Relaxed structures from a DFT study of these cases:
- an O vacancy with added NH near the interface of amorphous SiO2 on amorphous InGaZnO4
- an O vacancy near the interface of amorphous SiO2 on amorphous InGaZnO4

They can include metastable forms and reference structures, such as a clean host or a free molecule. Learned potentials proposed many of the starting structures, and made any amorphous part.

A periodic cell (Ga20HIn20NO149Si35Zn20, charge +4), relaxed in r2SCAN:
246
Lattice="11 0 0 0 11 0 0 0 26.3236" pbc="T T T"
O 4.7 10.465 0.01
O 6.384 4.453 0.104
O 7.651 10.007 0.115
Si 9.342 10.002 0.064
H 1.095 10.997 0.189
O 9.978 0.446 0.265
O 6.921 1.829 0.398
O 1.466 7.612 0.506
Zn 8.998 1.998 0.617
O 4.52 2.437 0.64
Zn 0.283 5.935 0.606
O 1.994 10.851 0.563
Ga 6.294 0.155 0.741
N 3.056 2.758 0.735
In 5.341 6.04 0.962
O 9.346 5.972 1.086
O 6.613 7.624 1.133
O 9.932 9.014 1.243
In 8.557 7.577 1.992
Ga 0.807 8.645 2.027
In 2.139 1.284 2.235
O 8.999 3.171 2.153
Zn 2.771 4.134 2.242
O 0.924 4.798 2.18
O 6.073 10.749 2.49
O 4.301 5.387 2.61
Zn 4.655 9.377 2.715
O 2.722 8.508 2.794
Ga 10.6 3.632 2.854
O 5.981 2.85 3.148
O 10.88 7.434 3.15
O 0.761 10.265 3.071
O 0.432 2.017 3.155
O 3.528 0.014 3.255
Zn 7.836 2.478 3.477
O 3.115 2.71 3.603
Ga 5.559 4.515 3.783
Zn 3.621 7.048 3.784
O 8.118 8.547 3.762
O 7.004 5.654 3.921
Zn 7.412 10.305 3.888
In 5.068 1.226 4.048
Zn 0.682 5.894 4.07
Ga 2.259 9.911 4.107
O 8.576 0.83 4.245
O 5.12 8.213 4.267
O 10.312 4.468 4.533
In 10.678 0.631 4.584
O 2.421 6.064 4.868
Zn 6.808 7.394 4.949
In 9.917 8.214 4.857
Ga 2.599 2.251 5.309
O 6.155 10.883 5.285
O 1.777 0.598 5.365
In 8.355 4.925 5.432
O 4.785 4.597 5.45
O 7.28 3.119 5.561
O 2.651 9.039 5.658
O 10.636 9.876 5.751
O 8.608 6.933 5.907
O 4.31 1.902 5.966
Zn 5.03 9.313 5.99
O 0.213 6.982 6.07
O 10.156 1.83 6.316
Ga 3.183 5.02 6.287
In 7.956 1.239 6.376
O 1.876 3.596 6.376
Zn 10.87 3.646 6.374
Ga 1.887 7.583 6.51
Ga 5.633 3.492 6.744
O 6.235 7.946 6.948
In 2.024 10.513 7.233
O 9.466 4.751 7.309
O 3.048 6.462 7.394
Ga 10.01 6.613 7.499
O 8.193 10.491 7.458
O 6.173 1.819 7.643
O 6.631 4.895 7.638
Zn 10.061 9.842 7.62
O 4.243 10.141 7.582
Ga 4.546 0.952 7.721
O 4.035 3.952 7.913
Ga 7.543 8.824 7.912
O 2.765 1.289 8.201
O 1.557 8.648 8.153
Zn 5.662 6.588 8.341
O 9.258 8.134 8.279
Zn 10.391 1.669 8.359
O 0.34 0.002 8.485
O 8.53 2.215 8.471
Ga 2.415 3.073 8.452
Ga 7.979 4.022 8.619
O 0.389 6.144 8.745
O 0.571 3.239 8.792
Ga 6.856 1.454 9.428
In 2.288 6.972 9.372
O 4.362 7.618 9.471
O 6.873 9.084 9.624
O 5.065 0.691 9.71
Ga 10.774 4.686 9.651
Zn 4.877 4.13 9.844
In 4.781 9.589 9.773
O 8.943 4.931 9.93
O 6.658 3.277 9.953
Zn 0.918 9.645 9.953
O 3.17 3.051 10.245
O 6.233 6.037 10.413
O 3.43 5.582 10.566
O 2.826 10.115 10.707
O 10.323 10.338 10.834
O 7.71 0.691 10.892
In 3.119 1.125 10.926
O 1.351 8.026 11.05
In 8.391 9.563 10.951
Ga 7.898 5.859 11.204
O 0.509 4.988 11.326
Ga 4.748 6.729 11.304
O 9.788 2.537 11.414
Zn 2.346 4.27 11.505
O 8.906 7.338 11.666
Ga 10.585 0.903 11.82
In 7.762 2.674 11.844
O 1.272 1.626 11.941
O 4.766 8.517 11.999
O 5.718 2.526 12.376
In 0.144 6.924 12.352
Zn 10.579 3.864 12.62
O 7.616 4.661 12.585
In 2.687 8.959 12.702
O 7.587 9.483 12.901
O 3.593 1.079 13.013
O 4.541 5.723 13.046
O 2.175 6.886 13.35
O 9.883 0.055 13.371
O 2.419 4.177 13.434
Si 5.079 1.51 13.511
Ga 5.73 9.18 13.52
O 5.931 0.132 13.643
O 10.251 5.515 13.65
Zn 8.5 7.877 13.599
O 10.387 8.409 13.67
O 1.337 10.202 13.692
Zn 7.901 0.199 13.823
In 5.934 4.26 13.854
Si 3.086 5.632 13.876
In 1.901 2.043 13.969
O 8.192 2.101 14.014
O 10.829 2.687 14.111
Si 10.818 9.906 14.123
O 6.597 7.683 14.324
O 4.056 9.225 14.463
O 5.027 2.562 14.723
Si 9.446 2.567 14.976
Si 9.754 5.467 15.198
O 8.628 6.665 15.361
O 9.056 4.047 15.504
O 6.354 5.264 15.526
O 3.401 5.644 15.456
Si 6.97 6.713 15.6
O 10.377 10.061 15.681
O 2.092 2.032 15.954
Si 4.03 9.688 16.046
O 9.732 1.577 16.206
O 10.997 5.688 16.172
O 5.38 10.557 16.232
O 7.895 10.8 16.336
O 2.733 10.544 16.443
Si 9.498 0.032 16.629
O 4.413 3.743 17.008
Si 3.563 5.101 16.986
O 6.598 7.415 16.989
O 4.161 8.436 17.033
Si 2.452 1.001 17.132
Si 6.518 0.181 17.176
O 6.292 1.777 17.306
O 2.073 4.881 17.593
Si 0.576 5.501 17.666
Si 5.207 7.503 17.837
Si 4.971 2.534 17.904
O 4.412 6.107 17.936
O 3.774 1.44 17.974
O 1.241 0.896 18.19
O 9.866 10.787 18.165
O 0.635 6.997 18.28
O 10.587 4.57 18.557
O 6.545 10.531 18.653
Si 10.897 0.686 19.051
O 10.121 2.075 19.325
O 5.703 8.106 19.258
O 5.401 3.11 19.358
O 2.648 8.224 19.542
Si 1.272 7.38 19.702
Si 10.385 3.578 19.822
Si 5.903 9.627 19.827
O 4.397 10.083 20.247
O 0.235 10.955 20.438
O 1.625 6.007 20.468
O 3.202 3.823 20.567
Si 4.805 3.865 20.643
O 0.256 8.301 20.561
O 0.708 3.55 20.733
O 5.203 5.437 20.742
O 9.187 4.055 20.832
Si 3.382 8.953 20.797
Si 1.884 4.558 21.102
O 6.775 9.709 21.18
Si 0.636 9.681 21.334
O 4.165 7.81 21.657
O 2.225 9.661 21.682
Si 5.083 6.517 21.935
O 5.286 3.123 21.994
O 6.602 6.931 22.279
Si 8.957 3.84 22.414
O 7.802 2.761 22.709
O 1.97 4.811 22.704
O 10.847 9.743 22.732
Si 6.757 10.27 22.71
O 6.102 0.749 22.775
O 8.993 7.845 22.922
Si 6.269 2.328 22.974
O 10.335 3.433 23.179
O 8.473 5.231 23.171
Si 7.865 6.747 23.222
O 8.319 10.405 23.151
O 4.446 5.77 23.254
Si 9.475 9.317 23.422
Si 3.017 5.277 23.817
O 5.968 9.318 23.75
O 5.839 2.72 24.508
O 3.261 3.93 24.731
O 2.384 6.504 24.686
Si 10.655 3.643 24.752
O 7.43 6.814 24.823
O 3.04 1.112 24.895
O 9.735 9.242 25.02
O 2.759 9.245 25.066
O 10.796 5.188 25.211
O 0.928 2.733 25.263
Si 2.542 2.624 25.373
O 9.23 3.248 25.498
In 6.224 8.494 25.543
In 8.465 5.191 25.745
Si 2.686 7.723 25.703
Si 3.216 10.684 25.679
Si 5.868 2.925 26.092
O 4.236 7.462 26.232

A periodic cell (Ga20HIn20NO149Si35Zn20, charge +2), relaxed in r2SCAN:
246
Lattice="11 0 0 0 11 0 0 0 26.3236" pbc="T T T"
N 1.508 2.488 0.026
O 6.435 4.409 0.126
O 7.744 9.988 0.148
Si 9.403 9.998 0.13
O 4.366 2.667 0.23
O 6.848 1.761 0.371
H 1.308 3.394 0.475
O 1.52 7.467 0.538
O 9.956 0.477 0.571
Zn 8.83 2.051 0.64
Zn 0.314 5.867 0.599
Ga 6.334 0.051 0.768
O 2.278 10.559 0.753
O 9.39 5.963 1.048
In 5.403 5.981 1.081
O 6.706 7.546 1.111
O 10.018 8.934 1.198
In 0.892 0.808 1.553
In 8.618 7.54 2.037
O 0.894 4.627 2.055
Ga 0.869 8.524 2.064
O 8.918 3.215 2.151
O 6.075 10.749 2.508
O 4.314 5.404 2.678
Ga 10.531 3.639 2.875
O 2.592 8.451 2.91
Zn 4.627 9.412 2.866
Zn 2.586 4.36 2.978
O 0.311 1.983 3.147
O 5.954 2.863 3.084
O 0.619 10.215 3.051
O 10.78 7.388 3.174
O 3.578 10.911 3.437
Zn 7.785 2.476 3.515
O 3.162 2.714 3.65
Ga 5.547 4.493 3.824
O 8.072 8.559 3.753
O 6.998 5.644 3.93
Zn 3.537 7.058 3.899
Zn 7.366 10.324 3.934
In 4.963 1.286 4.02
Ga 2.172 10.02 4.121
O 8.543 0.838 4.242
Zn 0.494 5.943 4.304
O 5.066 8.169 4.331
O 10.243 4.44 4.55
O 2.38 5.679 4.583
In 10.607 0.69 4.699
In 9.848 8.281 4.88
Zn 6.775 7.374 4.978
Ga 2.556 2.22 5.282
O 6.12 10.938 5.303
O 1.681 0.607 5.388
O 7.202 3.111 5.53
O 4.773 4.644 5.486
In 8.285 4.906 5.498
O 2.519 9.06 5.66
O 10.591 9.893 5.801
O 8.605 6.928 5.894
O 4.262 1.921 6.002
Zn 5.02 9.357 6.006
O 0.204 6.997 6.053
Ga 3.112 4.985 6.268
In 7.876 1.25 6.404
O 10.055 1.858 6.36
O 1.823 3.56 6.378
Zn 10.838 3.619 6.494
Ga 1.771 7.726 6.657
Ga 5.557 3.498 6.779
O 6.223 7.947 6.95
O 9.44 4.77 7.316
O 2.928 6.473 7.281
In 1.965 10.558 7.276
O 8.152 10.488 7.449
Ga 9.969 6.611 7.507
O 6.63 4.899 7.609
O 4.183 10.14 7.579
Ga 4.501 0.948 7.733
O 6.118 1.842 7.664
Zn 10.017 9.884 7.7
O 3.967 3.996 7.92
Ga 7.511 8.833 7.931
O 2.728 1.305 8.203
O 1.526 8.684 8.242
O 9.231 8.136 8.259
Zn 5.702 6.592 8.394
O 0.306 0.036 8.501
Zn 10.309 1.667 8.465
O 8.46 2.228 8.484
Ga 2.368 3.073 8.466
Ga 7.916 4.02 8.672
O 0.375 6.155 8.728
O 0.516 3.268 8.765
In 2.28 6.953 9.408
O 4.328 7.606 9.434
Ga 6.784 1.473 9.461
O 6.836 9.082 9.632
O 5.003 0.689 9.7
Ga 10.75 4.708 9.669
In 4.743 9.578 9.802
O 6.59 3.312 9.949
Zn 4.81 4.105 9.902
O 8.921 4.955 9.923
Zn 0.899 9.672 10.055
O 3.109 3.041 10.25
O 6.257 6.096 10.414
O 3.447 5.561 10.583
O 2.819 10.118 10.744
O 7.64 0.69 10.872
O 10.276 10.361 10.862
In 3.099 1.129 10.99
In 8.335 9.635 10.979
O 1.371 7.996 11.078
Ga 7.901 5.855 11.247
O 0.515 4.997 11.317
Ga 4.759 6.712 11.334
O 9.734 2.53 11.405
Zn 2.327 4.26 11.542
O 8.929 7.322 11.669
Ga 10.544 0.917 11.861
In 7.716 2.623 11.881
O 1.241 1.633 11.961
O 4.761 8.505 11.992
O 5.668 2.504 12.338
In 0.13 6.921 12.365
Zn 10.541 3.85 12.601
O 7.579 4.635 12.587
In 2.687 8.935 12.733
O 7.583 9.485 12.907
O 3.566 1.099 13.055
O 4.552 5.715 13.057
O 9.897 0.065 13.429
O 2.179 6.873 13.381
Si 5.073 1.524 13.525
O 2.432 4.174 13.463
Ga 5.751 9.184 13.516
O 5.903 0.129 13.638
O 10.209 5.51 13.631
Zn 8.509 7.881 13.582
O 10.405 8.405 13.696
O 1.358 10.191 13.713
Zn 7.878 0.182 13.903
In 5.926 4.208 13.906
Si 3.102 5.627 13.889
In 1.878 2.038 14.004
O 8.191 2.102 14.036
O 10.831 2.697 14.123
Si 10.835 9.903 14.138
O 6.59 7.687 14.344
O 4.067 9.196 14.47
O 5.06 2.517 14.773
Si 9.453 2.567 14.981
Si 9.745 5.465 15.182
O 8.635 6.662 15.387
O 9.073 4.044 15.536
O 6.361 5.261 15.547
O 3.433 5.647 15.469
Si 6.974 6.708 15.595
O 10.424 10.049 15.714
O 2.062 2.022 15.985
Si 4.047 9.668 16.043
O 0.031 5.692 16.113
O 9.735 1.573 16.219
O 5.406 10.523 16.238
O 7.923 10.774 16.339
O 2.755 10.527 16.45
Si 9.527 0.026 16.63
O 4.409 3.724 17.028
Si 3.596 5.094 16.99
O 6.624 7.412 17
O 4.178 8.425 17.049
Si 2.47 0.991 17.126
Si 6.541 0.157 17.169
O 6.325 1.751 17.313
O 2.096 4.9 17.59
Si 0.603 5.521 17.602
Si 5.234 7.487 17.833
Si 4.988 2.503 17.878
O 3.804 1.403 17.974
O 4.441 6.092 17.955
O 1.286 0.861 18.225
O 0.659 7.027 18.206
O 9.883 10.788 18.177
O 10.61 4.597 18.503
O 6.571 10.505 18.653
Si 10.921 0.696 19.043
O 10.135 2.091 19.285
O 5.433 3.073 19.342
O 5.728 8.076 19.27
O 2.692 8.194 19.523
Si 1.281 7.402 19.632
Si 10.414 3.597 19.755
Si 5.946 9.595 19.824
O 4.449 10.039 20.288
O 1.56 6.026 20.421
O 0.233 0 20.463
O 3.213 3.894 20.461
O 0.269 8.351 20.466
Si 4.809 3.835 20.6
O 0.731 3.543 20.677
O 9.233 4.117 20.767
O 5.287 5.38 20.767
Si 3.418 8.903 20.791
Si 1.885 4.583 21.026
O 6.841 9.685 21.167
Si 0.667 9.694 21.29
O 2.253 9.635 21.645
O 4.164 7.736 21.664
O 5.178 3.033 21.96
Si 5.106 6.458 21.953
Si 8.951 3.872 22.329
O 6.614 6.912 22.303
O 7.753 2.822 22.52
O 1.974 4.829 22.623
O 10.906 9.701 22.701
Si 6.832 10.258 22.691
O 6.145 0.726 22.761
Si 6.268 2.317 22.886
O 9 7.895 23.032
O 10.273 3.349 23.137
O 8.542 5.263 23.121
O 8.399 10.475 23.091
Si 7.886 6.759 23.243
O 4.454 5.677 23.253
Si 9.532 9.386 23.428
O 6.13 9.269 23.745
Si 3.01 5.162 23.784
O 5.943 2.762 24.429
O 3.147 3.742 24.596
Si 10.527 3.5 24.721
O 2.406 6.336 24.736
O 7.429 6.765 24.831
O 3.214 0.892 24.988
O 9.865 9.476 25.012
O 2.86 9.065 25.075
O 0.649 2.342 25.173
O 10.859 4.965 25.268
O 9.054 3.191 25.422
Si 3.117 2.428 25.514
In 6.182 8.443 25.566
Si 2.738 7.568 25.733
In 8.424 5.168 25.786
Si 3.282 10.461 25.83
Si 5.904 2.916 26.019
O 4.289 7.296 26.244
O 4.88 10.224 26.273

A periodic cell (Ga20HIn20NO149Si35Zn20, charge +2), relaxed in r2SCAN:
246
Lattice="11 0 0 0 11 0 0 0 26.3236" pbc="T T T"
O 4.29 7.448 0.004
Si 9.402 10.053 0.106
N 1.686 2.576 0.163
O 6.428 4.439 0.153
O 7.724 9.924 0.184
O 4.425 2.683 0.255
O 9.862 0.519 0.458
O 6.914 1.802 0.452
H 1.478 3.525 0.493
O 1.528 7.593 0.539
Zn 0.371 5.947 0.633
Zn 8.96 2.102 0.693
Ga 6.39 0.08 0.768
O 2.515 10.723 0.824
O 9.444 6.049 0.954
In 5.359 6.024 1.065
O 6.755 7.486 1.062
O 10.038 9.016 1.212
In 8.652 7.604 1.972
Ga 0.826 8.676 2.026
In 1.801 1.137 2.12
O 8.869 3.307 2.192
O 0.842 4.774 2.221
O 5.957 10.726 2.487
O 4.295 5.399 2.67
Zn 4.444 9.444 2.743
Ga 10.493 3.672 2.912
O 2.594 8.495 2.908
Zn 2.579 4.424 3.015
O 5.873 2.838 3.099
O 0.691 10.322 3.066
O 0.256 2.03 3.207
O 10.788 7.484 3.162
O 3.426 0.014 3.421
Zn 7.742 2.484 3.488
O 2.922 2.601 3.466
O 8.046 8.545 3.723
Ga 5.539 4.496 3.809
O 6.957 5.653 3.942
Zn 3.53 7.089 3.921
Zn 7.298 10.284 3.895
In 4.995 1.214 4.042
O 8.459 0.82 4.213
Zn 0.484 5.972 4.2
Ga 2.124 9.963 4.21
O 5.036 8.234 4.281
In 10.541 0.651 4.629
O 10.198 4.495 4.583
O 2.373 5.719 4.598
Zn 6.734 7.4 4.934
In 9.803 8.259 4.879
Ga 2.495 2.189 5.24
O 6.085 10.89 5.307
O 1.635 0.576 5.412
O 4.702 4.59 5.445
O 7.165 3.117 5.513
In 8.246 4.922 5.497
O 2.534 9.004 5.7
O 10.571 9.876 5.776
O 4.204 1.909 5.92
O 8.547 6.943 5.907
O 0.164 6.977 6.042
Zn 4.968 9.321 6.012
O 10.017 1.841 6.315
O 1.782 3.549 6.303
Ga 3.069 4.974 6.272
In 7.853 1.25 6.378
Zn 10.789 3.618 6.421
Ga 1.717 7.69 6.679
Ga 5.532 3.506 6.756
O 6.179 7.941 6.942
O 9.396 4.764 7.319
O 2.888 6.45 7.303
In 1.929 10.545 7.3
O 8.119 10.48 7.416
Ga 9.933 6.606 7.503
O 6.065 1.844 7.62
O 6.587 4.905 7.591
O 4.145 10.14 7.577
Ga 4.462 0.946 7.713
Zn 9.984 9.884 7.674
O 3.922 3.975 7.892
Ga 7.48 8.827 7.911
O 2.697 1.311 8.167
O 1.482 8.674 8.249
O 9.202 8.138 8.255
Zn 10.275 1.674 8.415
O 8.416 2.225 8.448
Zn 5.672 6.596 8.396
O 0.261 0.036 8.497
Ga 2.331 3.067 8.463
Ga 7.889 4.026 8.648
O 0.486 3.269 8.737
O 0.341 6.156 8.725
Ga 6.748 1.479 9.432
In 2.25 6.944 9.421
O 4.297 7.606 9.433
O 6.81 9.085 9.615
O 4.972 0.695 9.677
Ga 10.72 4.703 9.658
In 4.719 9.579 9.798
O 6.556 3.314 9.92
Zn 4.777 4.094 9.897
O 8.892 4.944 9.915
Zn 0.861 9.665 10.061
O 3.075 3.032 10.238
O 6.241 6.104 10.407
O 3.431 5.547 10.577
O 2.792 10.12 10.731
O 7.61 0.695 10.837
O 10.25 10.364 10.869
In 3.073 1.127 10.998
In 8.306 9.648 10.966
O 1.347 7.993 11.081
Ga 7.883 5.85 11.24
O 0.485 4.994 11.309
Ga 4.74 6.708 11.329
O 9.71 2.53 11.401
Zn 2.294 4.252 11.536
O 8.919 7.307 11.672
Ga 10.523 0.922 11.865
In 7.69 2.608 11.868
O 1.22 1.641 11.963
O 4.742 8.507 11.979
O 5.639 2.504 12.316
In 0.109 6.919 12.372
Zn 10.503 3.859 12.602
O 7.57 4.622 12.575
In 2.67 8.931 12.73
O 7.569 9.489 12.896
O 4.539 5.711 13.047
O 3.542 1.1 13.056
O 9.878 0.069 13.434
O 2.167 6.869 13.37
Si 5.054 1.524 13.51
O 2.418 4.169 13.453
Ga 5.736 9.186 13.501
O 5.887 0.131 13.612
Zn 8.494 7.885 13.575
O 10.229 5.51 13.664
O 10.389 8.41 13.7
O 1.341 10.195 13.697
Zn 7.859 0.173 13.934
In 5.918 4.205 13.898
Si 3.088 5.622 13.88
In 1.854 2.043 14.011
O 8.167 2.1 14.029
O 10.805 2.7 14.116
Si 10.822 9.909 14.136
O 6.573 7.687 14.326
O 4.052 9.197 14.454
O 5.051 2.516 14.758
Si 9.427 2.572 14.974
Si 9.729 5.467 15.207
O 8.617 6.667 15.379
O 9.039 4.046 15.526
O 6.344 5.264 15.533
O 3.414 5.641 15.458
Si 6.956 6.712 15.581
O 10.43 10.065 15.715
O 2.024 2.021 15.994
Si 4.035 9.674 16.026
O 9.72 1.59 16.219
O 10.977 5.677 16.189
O 5.4 10.525 16.208
O 7.917 10.787 16.291
O 2.746 10.536 16.427
Si 9.521 0.04 16.622
O 4.414 3.727 17.012
Si 3.582 5.085 16.977
O 6.601 7.415 16.982
O 4.163 8.434 17.033
Si 6.536 0.161 17.136
Si 2.45 0.986 17.128
O 6.311 1.751 17.292
O 2.086 4.848 17.573
Si 0.599 5.478 17.657
Si 5.213 7.492 17.819
Si 4.978 2.503 17.87
O 4.411 6.102 17.934
O 3.788 1.408 17.964
O 1.276 0.823 18.233
O 9.847 10.801 18.171
O 0.695 6.978 18.273
O 10.632 4.551 18.588
O 6.594 10.498 18.608
Si 10.92 0.639 19.068
O 5.724 8.086 19.247
O 5.427 3.07 19.33
O 10.181 2.045 19.39
O 2.739 8.213 19.527
Si 1.389 7.328 19.674
Si 5.97 9.604 19.793
Si 10.467 3.554 19.85
O 1.813 5.928 20.35
O 4.483 10.075 20.264
O 0.223 10.849 20.437
Si 4.89 3.815 20.638
O 0.376 8.193 20.597
O 0.804 3.52 20.739
O 3.292 3.694 20.718
O 5.205 5.408 20.694
Si 3.469 8.934 20.79
O 9.322 4.066 20.908
Si 1.981 4.525 21.103
O 6.883 9.694 21.119
Si 0.713 9.607 21.332
O 4.245 7.787 21.659
O 2.306 9.649 21.656
Si 5.137 6.467 21.911
O 5.511 3.119 21.955
O 6.688 6.813 22.209
Si 9.105 3.827 22.487
O 7.987 2.701 22.73
O 1.973 4.921 22.674
O 10.966 9.643 22.749
Si 6.892 10.239 22.654
O 6.222 0.717 22.77
Si 6.444 2.293 22.947
O 9.035 7.846 22.993
O 8.462 10.436 23.039
O 8.601 5.225 23.23
O 4.49 5.71 23.224
Si 7.912 6.724 23.218
O 10.455 3.387 23.291
Si 9.562 9.33 23.429
O 6.195 9.214 23.672
Si 3.042 5.257 23.806
O 6.031 2.739 24.473
O 3.23 3.843 24.624
O 2.508 6.485 24.723
O 7.385 6.781 24.782
O 3.263 0.995 24.937
Si 10.727 3.542 24.881
O 9.805 9.379 25.023
O 2.863 9.198 25.094
O 0.706 2.284 25.436
O 0.332 4.915 25.371
Si 3.182 2.511 25.515
In 6.232 8.491 25.546
O 9.219 3.372 25.556
In 8.339 5.223 25.806
Si 2.755 7.703 25.75
Si 3.372 10.586 25.803
Si 5.963 2.918 26.06
O 4.987 10.321 26.144

A periodic cell (Ga20HIn20NO149Si35Zn20, charge +2), relaxed in r2SCAN:
246
Lattice="11 0 0 0 11 0 0 0 26.3236" pbc="T T T"
O 9.835 0.567 0.093
O 6.503 4.449 0.116
O 7.712 10.026 0.094
O 4.431 2.734 0.225
N 1.725 2.642 0.314
O 6.871 1.795 0.411
O 1.537 7.551 0.556
Zn 8.809 2.156 0.716
Zn 0.4 5.874 0.685
Ga 6.315 0.09 0.757
O 2.232 10.576 0.773
O 9.437 6.053 1.034
In 5.46 6.014 1.063
O 6.763 7.581 1.076
O 10.01 9.154 1.196
In 8.693 7.647 1.997
Ga 0.922 8.764 1.977
In 1.873 1.228 2.068
O 8.913 3.245 2.244
O 0.821 4.873 2.337
O 6.035 10.752 2.5
O 4.342 5.417 2.644
Zn 4.534 9.45 2.739
Zn 2.609 4.445 2.931
O 2.67 8.537 2.876
Ga 10.535 3.666 2.951
O 5.924 2.861 3.107
O 10.827 7.578 3.119
O 0.71 10.344 3.087
O 0.315 2.04 3.237
O 3.462 0.066 3.289
O 2.987 2.654 3.476
Zn 7.772 2.5 3.58
O 8.094 8.585 3.742
Ga 5.565 4.522 3.804
O 6.992 5.676 3.94
Zn 3.568 7.106 3.886
Zn 7.328 10.311 3.947
In 5.009 1.244 4.029
Zn 0.513 6.015 4.136
Ga 2.194 10.014 4.165
O 8.512 0.824 4.267
O 5.082 8.24 4.263
O 10.209 4.52 4.6
O 2.413 5.749 4.572
In 10.607 0.663 4.654
Zn 6.778 7.428 4.933
In 9.873 8.311 4.87
Ga 2.535 2.244 5.237
O 6.06 10.9 5.299
O 1.723 0.604 5.39
O 4.747 4.621 5.444
O 7.219 3.136 5.529
In 8.272 4.965 5.513
O 2.607 9.044 5.658
O 10.66 9.897 5.817
O 4.247 1.951 5.918
O 8.604 6.989 5.902
O 0.216 7.001 6.012
Zn 4.966 9.323 6.005
Ga 3.103 5.019 6.239
O 10.089 1.864 6.336
O 1.822 3.59 6.311
In 7.924 1.289 6.418
Zn 10.822 3.66 6.414
Ga 1.771 7.729 6.633
Ga 5.556 3.522 6.755
O 6.205 7.952 6.927
O 9.431 4.797 7.328
O 2.935 6.49 7.279
In 1.951 10.575 7.28
O 8.162 10.478 7.376
Ga 9.977 6.643 7.48
O 6.103 1.856 7.622
O 6.626 4.923 7.579
O 4.167 10.158 7.58
Ga 4.492 0.964 7.697
Zn 10.022 9.898 7.7
O 3.966 4.01 7.891
Ga 7.511 8.837 7.892
O 2.728 1.343 8.147
O 1.512 8.699 8.211
O 9.231 8.155 8.265
Zn 10.329 1.707 8.43
Ga 2.368 3.102 8.445
Zn 5.69 6.611 8.378
O 0.302 0.061 8.511
O 8.457 2.243 8.451
Ga 7.92 4.045 8.645
O 0.525 3.302 8.738
O 0.374 6.184 8.709
Ga 6.76 1.497 9.438
In 2.274 6.977 9.393
O 4.322 7.626 9.421
Ga 10.743 4.737 9.641
O 6.83 9.108 9.591
O 4.988 0.717 9.673
In 4.739 9.601 9.781
O 6.583 3.333 9.913
Zn 4.802 4.122 9.885
O 8.915 4.958 9.918
Zn 0.887 9.691 10.051
O 3.102 3.056 10.227
O 6.25 6.111 10.396
O 3.438 5.574 10.561
O 2.812 10.138 10.72
O 7.629 0.706 10.834
O 10.262 10.37 10.856
In 3.09 1.147 10.976
In 8.321 9.65 10.953
O 1.361 8.014 11.062
Ga 7.893 5.863 11.232
O 0.498 5.016 11.299
Ga 4.75 6.726 11.314
O 9.725 2.543 11.389
Zn 2.308 4.275 11.515
O 8.925 7.325 11.661
Ga 10.532 0.931 11.846
O 1.23 1.648 11.942
In 7.708 2.627 11.86
O 4.754 8.52 11.969
O 5.655 2.509 12.302
In 0.12 6.935 12.354
Zn 10.523 3.873 12.588
O 7.575 4.639 12.569
In 2.679 8.948 12.712
O 7.574 9.496 12.881
O 3.553 1.111 13.037
O 4.544 5.724 13.033
O 9.886 0.081 13.416
O 2.422 4.181 13.434
O 2.172 6.883 13.353
Si 5.065 1.532 13.495
Ga 5.742 9.194 13.493
O 5.892 0.136 13.609
Zn 8.502 7.895 13.567
O 10.233 5.525 13.65
O 10.397 8.421 13.684
O 1.348 10.207 13.686
Zn 7.866 0.184 13.9
In 5.92 4.216 13.883
Si 3.091 5.634 13.862
In 1.861 2.049 13.986
O 8.174 2.106 14.011
O 10.812 2.71 14.103
Si 10.828 9.92 14.119
O 6.582 7.702 14.323
O 4.054 9.202 14.443
O 5.061 2.525 14.742
Si 9.432 2.578 14.957
Si 9.73 5.472 15.191
O 3.409 5.653 15.442
O 8.62 6.673 15.372
O 9.037 4.051 15.506
O 6.344 5.275 15.52
Si 6.959 6.72 15.574
O 10.424 10.07 15.697
O 2.023 2.016 15.969
Si 4.03 9.67 16.017
O 9.715 1.593 16.203
O 10.976 5.669 16.18
O 5.393 10.522 16.212
O 7.909 10.787 16.29
O 2.739 10.529 16.42
Si 9.512 0.042 16.603
O 4.411 3.724 16.976
Si 3.578 5.082 16.955
O 6.599 7.416 16.978
O 4.154 8.427 17.021
Si 6.53 0.157 17.137
Si 2.443 0.985 17.107
O 6.304 1.747 17.292
O 2.086 4.831 17.553
Si 0.599 5.462 17.644
Si 4.966 2.506 17.847
Si 5.205 7.486 17.808
O 3.777 1.412 17.947
O 4.407 6.093 17.919
O 1.265 0.831 18.211
O 9.84 10.795 18.151
O 0.703 6.961 18.261
O 10.633 4.539 18.581
O 6.585 10.496 18.614
Si 10.913 0.634 19.044
O 5.708 8.078 19.24
O 5.397 3.092 19.303
O 10.166 2.033 19.38
O 2.742 8.194 19.529
Si 1.397 7.3 19.664
Si 10.473 3.538 19.841
Si 5.954 9.594 19.79
O 1.826 5.894 20.323
O 4.47 10.065 20.269
O 0.219 10.829 20.404
Si 4.888 3.818 20.629
O 0.379 8.163 20.585
O 0.818 3.483 20.714
O 5.166 5.419 20.683
O 3.299 3.666 20.785
Si 3.459 8.921 20.794
O 9.351 4.053 20.924
Si 1.974 4.503 21.107
O 6.856 9.667 21.129
Si 0.705 9.588 21.299
O 2.289 9.64 21.65
O 4.221 7.779 21.682
O 5.585 3.136 21.91
Si 5.087 6.441 21.928
O 6.635 6.777 22.255
Si 9.129 3.784 22.496
O 8.027 2.637 22.716
O 1.908 4.933 22.666
O 10.93 9.632 22.706
Si 6.847 10.227 22.659
O 6.21 0.716 22.756
Si 6.467 2.289 22.925
O 9.014 7.79 22.886
O 8.422 10.384 23.057
O 8.582 5.176 23.231
O 4.432 5.664 23.224
Si 7.898 6.679 23.208
O 10.469 3.342 23.325
Si 9.529 9.259 23.35
O 6.119 9.239 23.695
Si 2.996 5.17 23.81
O 6.045 2.763 24.433
O 3.146 3.717 24.544
O 2.462 6.356 24.789
O 7.448 6.804 24.79
Si 10.674 3.516 24.93
O 3.234 0.939 25.029
O 9.79 9.25 24.957
O 2.86 9.106 25.082
O 10.996 5.016 25.349
O 9.138 3.277 25.524
In 6.172 8.465 25.538
O 0.627 2.303 25.61
Si 3.097 2.486 25.595
In 8.493 5.251 25.764
Si 2.757 7.615 25.755
Si 3.255 10.508 25.848
H 10.652 0.945 25.994
Si 5.956 2.958 26.014
O 4.314 7.36 26.28
Si 9.351 9.981 26.302
O 4.864 10.247 26.296
